Computed values

free-standing Hf₀.₅Zr₀.₅O₂ slab (parent phase: tetragonal P42/nmc, orientation: (100), cation layers: 6), bare slab with cations ordered in alternating Hf and Zr planes, Miller indices for a 3.6 × 3.6 × 5.2 Å cell
functional: HSE06 on r2SCAN+rVV10 geometries
remark: not checked against measurements; the film left that phase as it relaxed, and what it became depends on the search; the k-mesh can miss a band edge
E_vac − E_VBM averaged over both surfaces: 6.71 eV
electron affinity E_vac − EC (avg. of both sides): 1.59 eV
calculated energy gap (counting any surface states): 5.12 eV

vacuum-separated HfO₂ (111) slab containing 5 cation planes and constructed from the nonpolar orthorhombic structure (space group Pbcn), Miller indices referred to a 4.9 × 5.7 × 5.2 Å cell, 2 H₂O adsorbed per 48 Å² surface cell on each side
functional: r2SCAN+rVV10
remark: the same calculation in HSE06 missed its lab check; sensitive to the arrangement of H; the k-mesh can miss a band edge
ionization energy from the bulk VBM averaged over both surfaces: 7.76 eV

free-standing ZrO₂ slab (parent phase: tetragonal P42/nmc, orientation: (101), cation layers: 5), nitrogen incorporated at both surfaces, 1 × (2 N replacing 3 O) per side in each 45 Å² surface cell, axes of the 3.6 × 3.6 × 5.2 Å cell
functional: one-shot HSE06 on r2SCAN+rVV10 orbitals and geometries
remark: this method missed its lab check; it may have no barrier to the lower form; only metastable; the k-mesh can miss a band edge
E_vac − E_VBM(bulk) on the side with the higher vacuum level: 8.00 eV
bulk-referenced ionization potential on the side with the lower vacuum level: 7.65 eV